Calculated properties

We ran MACE-MPA-0+D3(BJ) (machine-learned potential) on monoclinic Zn3Tl3Al2GaO12 (space group Cm) and found that its enthalpy of formation is -1.76 eV per atom.
We ran revPBE on the rhombohedral Li4NCl (11-20) surface (space group R-3m) (t_film = 3.6 Å) and found that its valence band maximum below the vacuum level is 2.43 eV.
We ran PET-OMat-S (machine-learned potential) on the (100) surface of CSi2 (space group Imm2) (4.8 Å film) and found that its E_surf is 1.78 J m⁻².
We ran PBE on face-centered cubic zirconium and found that its lattice parameter a is 4.529 Å, its crystal density is 6.522 g/cm3, its mean nearest-neighbour distance is 3.203 Å and its shortest interatomic distance d_min is 3.203 Å. Experimentally, Zr (α, hcp, P63/mmc) has a density of 6.5 g/cm³ (298 K).
When monoclinic Nb3MoS4Se4 (space group Pm) is calculated with PBE+D3(BJ), the lattice parameter a is 5.775 Å, the lattice parameter b is 3.329 Å and the c-axis lattice parameter is 12.25 Å.
We ran PBE+U on a neutral Co-on-Cu antisite in Li4CuCoO4 (space group P2/m) (40-atom cell) (remark: doubtful) and found that its cell spin magnetic moment is 8 Bohr magnetons.
We ran HSE06@PBE on the neutral V_{Cl} defect (12-fold site) in PbCl2-type barium chloride (24 atoms per supercell) and found that its theoretical maximum gap around the Fermi energy is 4.739 eV, its theoretical E_gap (HOMO-LUMO) is 1.042 eV, its cell spin magnetic moment is 1 Bohr magnetons and its largest atomic spin magnetic moment is 0.022 Bohr magnetons.
We ran PBEsol on a (0001) slab of Co (cobalt) (~10 Å thick) and found that its lattice parameter a is 2.451 Å, its mean nearest-neighbour distance is 2.412 Å and its distance between the outermost atomic planes is 7.916 Å.
When the (001) surface of BaLa2ZrO6 (space group P21/c) (9.0 Å film) is calculated with PBE, the CBM depth below vacuum is 1.22 eV.
We ran PBEsol on rhombohedral InBP2 (space group R3m) and found that its enthalpy of formation is 0.14 eV per atom.
We ran LDA on hexagonal scandium copper silicide ScCuSi (space group P-62m) and found that its electronic DOS in a window of about ±0.4 eV centered on the Fermi energy is 0.252 states/eV per atom.
We ran PBE on a (001) film of MgMnGe (about 13 Å thick) and found that its net magnetization is 0.67 μB/atom.
We ran PBE on a nanosheet of BiSbTe3 and found that its valence band maximum below the vacuum level is 5.20 eV.
When a nanosheet of monoclinic W4SSe7 (space group Cm) (thickness of 2 layers) is calculated with rev-vdW-DF2, the theoretical electronic band gap is 1.30 eV.
When the hexagonal Pd-Ag compound PdAg3 (11-20) surface (space group P-6m2) (t_film = 5.6 Å) is calculated with PBE, the work function φ is 4.15 eV.
When ZrGe2Si3O12 (space group P1) is calculated with PBEsol, the atomic volume is 14.1 Å³/atom.
We ran PBE0@PBE on monoclinic magnesium tin oxide MgSnO2 (space group P2_1/m) and found that its theoretical electronic band gap is 3.28 eV.
We ran PBE on the monoclinic BiSb3Se3Te3 (010) surface (space group Cm) (t_film = 8.3 Å) and found that its theoretical direct gap E_g,dir is 1.067 eV.
When tetragonal Fe-Pt-Pd compound Fe2PtPd (space group P4/mmm) is calculated with PBE, the atomic volume is 13.9 Å³/atom.
When the Sn_{Ge} defect (site 3 of 4) in trigonal Ge4Si3C (space group P3m1) (1 of 16 replaced) is calculated with AM05, the electronic DOS in a window of about ±0.4 eV centered on the Fermi energy is 0.128 states/eV per atom.
When the (100) surface of D022 NbPd3 (space group I4/mmm) (3.9 Å film) is calculated with SevenNet-0 (machine-learned potential), the E_surf is 1.40 J m⁻².
When a nanosheet of TiSe2 (titanium diselenide) is calculated with LDA+SOC, the electronic DOS in a window of about ±0.4 eV centered on the Fermi energy is 0.389 states/eV per atom.
When monoclinic GePtS2Se2 (space group P2/m) is calculated with LDA, the theoretical electronic band gap is 0.20 eV.
We ran PBEsol on the Ga_{Si} defect (next to 1 Mo, 5 Si and 4 W) in orthorhombic tungsten molybdenum silicide W2MoSi6 (space group Fmmm) (1 of 18 replaced) (remark: doubtful) and found that its electronic DOS in a window of about ±0.4 eV centered on the Fermi energy is 0.168 states/eV per atom.